Calculated properties

[r2SCAN meta-GGA] a-InGaZnO (In:Ga:Zn = 2:1:1), Ga atom (bonded to 5 O; 2.42 Å from the defect) at an O vacancy (charge +2; the missing O was bonded to 2 In, 1 Ga and 1 Zn; nearest metals In at 2.1 Å, Ga at 2.4 Å, In at 2.7 Å, Zn at 2.7 Å and In at 3.5 Å) (remark: such values missed their lab check; a learned potential made the glass): quadrupole coupling C_Q of ⁷¹Ga = -20.4 MHz, field-gradient asymmetry η = 0.63
[HSE06 hybrid DFT] V_Al near the interfaces of SiO2 on polar-terminated Al0.25Ga0.75N, depth 3.1 Å into Al0.25Ga0.75N from interface 1 (metal-face Al0.25Ga0.75N(0001)/SiO2 interface), bonded to 4 N (remark: one site in one model; the defect moves or rebonds away from this site; not converged with the cell's size; an unsure charge correction; this method missed its lab check; includes rebonding): vertical level above valence band of Al0.25Ga0.75N (charge +4 to +3) = 1.24 eV, relaxation energy after the vertical transition (charge +4 to +3) = 0.97 eV, vertical level above valence band of Al0.25Ga0.75N (charge +3 to +4) = -0.58 eV, relaxation energy after the vertical transition (charge +3 to +4) = 0.85 eV, mass-weighted displacement ΔQ between the charge states (+4/+3) = 5.3 amu^½ Å
[r2SCAN on r2SCAN+rVV10 geometries] bare Al(111), O atom (bonded to H and C, and to Al of the surface) of intact adsorbed iPrOH, coverage 0.91 per nm²: Bader charge of O (ground state) = -1.34 e, Bader charge of O (with the core hole, counting its charge) = -0.99 e, adsorbate's gain of Bader electrons with the core hole (which overstates the charge transfer) = 0.49
[r2SCAN-D4//ωB97X-D3(BJ)] gaseous CoCp(C4H6), name: (butadiene)(cyclopentadienyl)cobalt (remark: not checked against measurements; the double hybrid and the other functionals disagree): vertical ionization energy = 6.79 eV, adiabatic ionization energy = 6.47 eV
[ωB97M-V/SMD//B3LYP-D4 with 12 explicit outer waters and a learned potential's vibrations] aqueous conversion of [Ce(C7H5O2)(H2O)7]²⁺ (tricapped trigonal prismatic, doublet, ligand bound by 2 carboxyl O) to [Ce(C7H5O2)(H2O)8]²⁺ (tricapped trigonal prismatic, doublet, ligand bound by 1 carboxyl O), balanced by liquid water; ligand, in any protonation state: benzoate (remark: not checked against measurements; unsure by about 10 kJ/mol): standard Gibbs energy change at 25 °C = 21.0 kJ/mol
[r2SCAN on HSE06 geometries] cubic Y2O3 (Ia-3), Si on Y's site next to a vacancy of O, charge 0, spin 1/2, on the Y site with 6 O at a mean 2.28 Å, about C1 symmetry, nucleus: O with 4 Y at 2.24 to 2.31 Å, 3.48 Å from the atom with the most spin (remark: this charge is never the stable one): quadrupole coupling eQVzz/h of ¹⁷O = -0.82 MHz, net spin on the atom (in its Voronoi cell) = 0.035 electrons
[rev-vdW-DF2 on r2SCAN+rVV10 geometries] one Zr atom on a free-standing octahedral (1T) PtS2 monolayer missing one S atom from its upper face (remark: not checked against measurements; assumes that the spin changes freely; at its deepest site the atom has taken the place of one Pt, which it pushed off; a lower state that displaces an atom of the sheet isn't counted): barrier to pass through the sheet from its deepest site = 3.32 eV
[r2SCAN meta-GGA] ZnO(0001) surface (#186), 20.9 Å thick wurtzite slab (relaxed, 1×1 cell), cut between planes 1.98 Å apart, Zn outermost on one side, O outermost on the other (remark: may depend on the slab's thickness): work function (on the side cut with Zn outermost) = 3.27 eV, work function (on the side cut with O outermost) = 7.14 eV
[harmonic transition-state theory on RPBE//rev-vdW-DF2] reaction Ru(CH3NC(CH3)NCH2)(Me-amd)* → Ru(Me-amd)* + CH3NC(CH3)NCH2* on Ru(10-15), Me-amd: N,N'-dimethylacetamidinate: log10 of the forward rate constant in s⁻¹ (200 °C) = 8.5, log10 of the forward rate constant in s⁻¹ (300 °C) = 9.2, log10 of the forward rate constant in s⁻¹ (400 °C) = 9.7, log10 of the backward rate constant in s⁻¹ (300 °C, per site at unit coverages) = 2.4
[HISS] 3C-SiC (F-43m), B on Si's site, net spin 1 μB at charge 0 and 0 μB at charge -1 (remark: the carrier changes its orbital on the way; such barriers missed their lab check, and real ones can be far lower): classical capture barrier from the configuration-coordinate curves (electron capture at charge 0) = 0.14 eV
[PBEsol ΔSCF on r2SCAN+rVV10 geometries] pristine anatase TiO2(101), F atom (bonded to C; one of 4 alike) of intact adsorbed hexafluorobutadiene, surface concentration Γ = 0.86 nm⁻² (remark: not checked against measurements; at best metastable, as a reacted form is lower): core-level F 1s binding-energy shift (relative to F bonded to C in gaseous C4F6, F-C 1.31 Å) = -0.39 eV
[TASK on r2SCAN+rVV10 geometries] γ-InSe (R3m) doped with Cd on 2% of the In sites (3.4×10²⁰ cm⁻³), bulk van der Waals crystal, ordered neutral dopants on the site next to 3 Se and 1 In in the layer's upper half along z, lattice fixed at undoped-host r2SCAN+rVV10 values, 3m site, without spin-orbit coupling (remark: not checked against measurements; another form is close in energy, and other methods may prefer it): Fermi level below the valence band edge (undoped host with as many holes in jellium) = 0.248 eV
[HSE06 hybrid DFT] c-Si, complex of substitutional Sn and an interstitial Cr atom, charge +1, spin 5/2, about C2v symmetry, nucleus: Si with 4 Si at 2.32 to 2.36 Å, 4.83 Å from the atom with the most spin, mean of 2 alike: net spin on the atom (in its Voronoi cell) = 0.011 electrons, net s spin on the atom (in its PAW sphere) = 0.002 electrons, net d spin on the atom (in its PAW sphere) = 0.002 electrons
[harmonic transition-state theory on RPBE//rev-vdW-DF2] reaction Rh(C2H4)2(Cp)* → Rh(C2H4)2* + (Cp)* on Rh(211) precovered with 11.2 H per nm², periodic surface cell of 1.78 square nanometres (remark: no saddle, as the path falls straight to the products; may be too fast, as any rise to the separated fragments isn't counted): log10 of the reaction probability per collision from the gas (300 °C, if the layer doesn't block it) = -13.6
[r2SCAN meta-GGA] amorphous oxide of In and Ga in the atomic ratio 1:2, O atom (bonded to 4 In; to 3 In without the defect; 3.28 Å from the defect) at an O vacancy (charge +2; the missing O was bonded to 2 In and 1 Ga; nearest metals Ga at 2.2 Å, In at 2.5 Å, Ga at 2.5 Å, In at 2.9 Å and In at 3.5 Å) (remark: such values missed their lab check; a learned potential made the glass): quadrupole coupling C_Q of ¹⁷O = -3.36 MHz, field-gradient asymmetry η = 0.54
[PBEsol on rescaled r2SCAN geometries] Cu (Fm-3m), Rh-H pair (Rh on Cu's site and interstitial H), 108-site supercell (remark: not checked against measurements; only an order of magnitude, with no vibrational entropy): log10 of the equilibrium pairing constant (the pairs' concentration over the product of the lone atoms', all per host atom, in dilute solution at 100 °C) = 3.6, log10 of the equilibrium pairing constant (the pairs' concentration over the product of the lone atoms', all per host atom, in dilute solution at 400 °C) = 2.4
[BEEF-vdW on rev-vdW-DF2 geometries] bare NiAl(110), ordered monolayer of the phosphonic acid C12H27O3P (R-PO(OH)2 → RPO3* + H2, R = dodecyl) (remark: not checked against measurements; a small difference, which magnifies errors; at one density or more, the molecules pull a cation off the surface, and may etch it): reaction energy per added molecule (on going from 3.46 to 4.33 per nm², negative if favourable) = -0.1 eV
[HSE06 on r2SCAN geometries] amorphous In-Zn oxide (In:Zn = 1:2), O atom (bonded to 1 In and 3 Zn; 3.16 Å from the defect) at an O vacancy holding one H (charge +1; as H on metal; the missing O was bonded to 2 In and 2 Zn; nearest metals Zn at 1.9 Å, In at 2.3 Å, Zn at 2.6 Å, In at 2.7 Å and Zn at 3.1 Å) (remark: such values missed their lab check; a learned potential made the glass): quadrupole coupling C_Q of ¹⁷O = -2.43 MHz
[r2SCAN on HSE06 geometries] HfZrO4 (#7), Mn-on-Hf substitution, polar orthorhombic polymorph, (001) planes occupied alternately by hafnium and zirconium, defect with net charge -2, electron spin 5/2 and symmetry close to C1: net spin on all the Hf atoms = 0.02 electrons, net spin on all the Mn atoms = 4.62 electrons, net spin on all the O atoms = 0.32 electrons, net spin on all the Zr atoms = 0.04 electrons
[LAK on r2SCAN geometries] a-Ga2O3, O atom (bonded to 3 Ga; 3.97 Å from the defect) at an O vacancy holding two H (charge +2; as one H on metal and a hydroxyl; the missing O was bonded to 3 Ga; nearest metals Ga at 1.8 Å, Ga at 1.8 Å, Ga at 2.3 Å, Ga at 2.9 Å and Ga at 3.3 Å) (remark: such values missed their lab check; a learned potential made the glass): quadrupole coupling C_Q of ¹⁷O = 5.76 MHz
[r2SCAN molecular dynamics] clean (100) surface of TiN, one impact of a neutral 50 eV Ar atom, incident at 75° from the normal, on a line that passes 1.24 Å from N at the top and 1.97 Å from Ti 0.2 Å below the top, slab at 0 K, depths below the host's highest atom, negative above it (remark: one trajectory, not a mean): kinetic energy of the slab (at 25.9 fs) = 0.00 eV, kinetic energy of the slab (at 30.1 fs) = 0.00 eV, kinetic energy of the slab (at 59.6 fs) = 0.49 eV, kinetic energy of the slab (at 70 fs) = 1.12 eV, kinetic energy of the slab (at 86 fs) = 1.99 eV, kinetic energy of the slab (at 121.9 fs) = 2.53 eV
[rev-vdW-DF2//r2SCAN+rVV10] 0.5 ML O/W(110) in the (2×1) phase with O in threefold hollows, reaction TiCl4 → TiCl3* + Cl* (dissociative adsorption), 1.13 nm² simulation cell (remark: not checked against measurements): adsorption energy before reaction (negative if bound) = -1.32 eV, reaction energy (from the separated reactants to the product) = -2.14 eV
[r2SCAN-D4/SMD//B3LYP-D4] the aqueous oxidation of the Si-Sn bond of Si(OH)3-SnH3 (a cluster model of SiGeSn) by peracetic acid, 3 further explicit waters, etchant at 1 mol/L, a second alternative to the lowest path found, multistep oxidation (remark: this method missed its lab check): Gibbs energy barrier at 25 °C (largest rise from the reactants or any minimum reached first) = 64.6 kJ/mol
[r2SCAN meta-GGA] amorphous oxide of In and Ga in the atomic ratio 3:1, In atom (bonded to 5 O; to 6 O without the defect; 3.36 Å from the defect) at an O vacancy holding two H (charge 0; as two H on metals; the missing O was bonded to 2 In and 2 Ga; nearest metals Ga at 1.8 Å, In at 2.3 Å, Ga at 2.5 Å, In at 2.6 Å and Ga at 3.5 Å) (remark: not checked against measurements; a learned potential made the glass; with the core hole its sign may differ): initial-state In 1s binding-energy shift (relative to its element's mean in the defect-free film) = 0.40 eV, initial-state In 1s binding-energy shift (relative to the same atom without the defect) = 0.25 eV
[r2SCAN with HSE06 band edges] B3 AlP, Re-on-Al substitution (remark: spin-orbit coupling matters here, and is left out; less sure for a partly filled d or f shell): transition level above valence band (+2/+1) = 0.49 eV, transition level below conduction band (+2/+1) = 1.80 eV, transition level above valence band (+1/0) = 1.03 eV, transition level below conduction band (+1/0) = 1.25 eV
[DFT (PBEsol)] (101)-oriented alpha-cristobalite SiO2 with 4.9 Q3 Si-OH surface sites per nm², band of the Ru-C stretch of CH bonded to two C and Ru (one mode per cell) at the reacting site before the step O-Ru(C5H5)* + HCOOH → O-Ru(O2CH)* + CpH (earlier: RuCp2 binds at O-H and loses Cp as CpH), slab model with a cell area of 1.6 nm² (remark: not checked against measurements; less sure, as it couples to atoms that were held; rough, from few k-points): infrared intensity (per cell, summed over both in-plane directions) = 2.8 km/mol
[harmonic transition-state theory on r2SCAN+rVV10//rev-vdW-DF2] the reaction OH* → H* + O* on Ir(211) precovered with 9.1 O per nm², 1.09 nm² cell (remark: the same calculation in rev-vdW-DF2 missed its lab check on clean surfaces' barriers; the layer rearranges into a higher form than its reference, and a lower one may exist; the layer has a lower arrangement that the search missed; the search may have missed a lower arrangement of the layer): log10 of the forward rate constant in s⁻¹ (200 °C) = -0.2, log10 of the forward rate constant in s⁻¹ (300 °C) = 2.1, log10 of the forward rate constant in s⁻¹ (400 °C) = 3.8
[HISS] a Ge vacancy near the interface of SiO2 on Si0.5Ge0.5(001) strained to Si, 2.1 Å into the Si0.5Ge0.5 from interface 1, at a site bonded to 2 Ge + 2 Si, Fermi level at the VBM of Si0.5Ge0.5, against Ge (remark: one site in one model; the defect moves or rebonds away from this site; the carrier is trapped on other atoms nearby; its rebonding leaves an atom further out short of a bond; not checked against measurements): formation energy (charge -1) = 2.67 eV
[r2SCAN meta-GGA] an extra Zn atom in amorphous SiOCN with 11% H, charge +2, mean over cells' lowest sites (remark: the glass is a bond-switching model): Bader charge of Zn = 1.27 e, net spin moment = 0.0 μB
[HSE06 hybrid DFT] vacant N site near the junction of Si2N2O with the (001) surface of Si, a-Si2N2O side, 4.3 Å from interface 1, site with 3 Si nearest neighbors (remark: one site in one model; this method missed its lab check; includes rebonding): vertical level above valence band of Si (charge -1 to 0) = 0.10 eV, relaxation energy after the vertical transition (charge -1 to 0) = 0.94 eV, mass-weighted displacement ΔQ between the charge states (0/-1) = 2.8 amu^½ Å
[HSE06 hybrid DFT] zinc-blende ZnS (#216), complex of an Ag-on-Zn substitution and an interstitial H atom, ground-state configuration in each charge state (remark: not checked against measurements): change in formation energy at a hydrostatic volume change of -1.5% (charge +1, Fermi level at the valence band top) = 126 meV, change in formation energy at a hydrostatic volume change of +1.5% (charge +1, Fermi level at the valence band top) = -124 meV, change in formation energy at -2% biaxial strain in the (001) plane in the most favourable orientation (charge +1, Fermi level at the valence band top) = 141 meV, change in formation energy at +2% biaxial strain in the (001) plane in the most favourable orientation (charge +1, Fermi level at the valence band top) = -106 meV, change in formation energy at -1% strain under uniaxial stress along [110] in the most favourable orientation (charge +1, Fermi level at the valence band top) = 46 meV, change in formation energy at +1% strain under uniaxial stress along [110] in the most favourable orientation (charge +1, Fermi level at the valence band top) = -39 meV
[r2SCAN + Kubo-Greenwood on PBEsol geometries] Ru2Al3 (#139), random substitution of aluminum by ruthenium, Mott two-current model, 3.0 in every 100 lattice sites, equivalent to 5% of Al sites, spins initialized ferromagnetically, lattice vibrations neglected, direction-averaged (remark: over 15% unsure, as the sampled cells differ; spin mixing could raise it; some moments ended antiparallel, which may not be the lowest order; this functional tends to overestimate metals' moments; relaxed without spin): residual resistivity = 114 μΩ cm, residual resistivity per defect concentration = 38 μΩ cm per % of sites